With r²SCAN, we obtain for LuZrOsZn in P4/nmm, no. 129 a density of 11.57 g/cm³, an energy above competing phases of 70 meV/atom, a cohesive energy of 5.33 eV/atom and a states at Fermi level of 0.59 per eV per atom.

With r²SCAN, we obtain for Ti$_2$N$_2$ICl in Pmm2, no. 25 a density of 4.08 g/cm³, an energy above competing phases of 14 meV/atom and a states at Fermi level of 0.024 per eV per atom.

Calculations on Gd$_6$Cu$_2$Al in Immm, no. 71 with r²SCAN yield a density of 7.63 g/cm³, an energy above competing phases of 34 meV/atom, a cohesive energy of 4.11 eV/atom and a states at Fermi level of 0.86 per eV per atom.

Calculations on EuPtGe$_3$ in I4mm, no. 107 with r²SCAN yield a density of 9.33 g/cm³, an energy above competing phases of -13 meV/atom, a cohesive energy of 4.59 eV/atom and a states at Fermi level of 0.39 per eV per atom.

Calculations on LiBiO$_2$ in Cc, no. 9 with r²SCAN+rVV10 yield a density of 7.17 g/cm³ and a cohesive energy of 4.05 eV/atom.

Experimentally, Te2SO7 (Pmn21) has a density of 4.61 g/cm³ (calculated from X-ray cell). Calculations on Te$_2$SO$_7$ in Pmn2$_1$, no. 31 with r²SCAN+D4 yield a density of 4.61 g/cm³ and an energy above competing phases of -47 meV/atom.

Calculations on BaZrTe3 in Pnma with r²SCAN+rVV10 yield a density of 5.89 g/cm³, an energy above competing phases of 41 meV/atom and a cohesive energy of 4.58 eV/atom.

Calculations on KMg$_2$AlTe$_4$ in I$\bar{4}$2m, no. 121 with r²SCAN+rVV10 yield a density of 3.90 g/cm³, an energy above competing phases of 79 meV/atom and a cohesive energy of 3.20 eV/atom.

As measured, Cd3Sb2 (monoclinic) has a density of 7.07 g/cm³. With r²SCAN+rVV10, we obtain for Cd$_3$Sb$_2$ in P4$_2$/nmc, no. 137 a density of 6.36 g/cm³, an energy above competing phases of 22 meV/atom and a cohesive energy of 1.96 eV/atom.

With r²SCAN+D4, we obtain for tetradymite-type Sb2Te2Se in R-3m a density of 6.13 g/cm³ and an energy above competing phases of -10 meV/atom.

Calculations on Hf4SnB4S in P-6m2 with r²SCAN yield a density of 11.08 g/cm³, an energy above competing phases of 29 meV/atom, a cohesive energy of 6.68 eV/atom and a states at Fermi level of 0.18 per eV per atom.

Calculations on Y$_2$PtAuBi$_2$ in P$\bar{4}$m2, no. 115 (no spin) with r²SCAN yield a density of 10.42 g/cm³, a cohesive energy of 4.57 eV/atom and a states at Fermi level of 0.51 per eV per atom.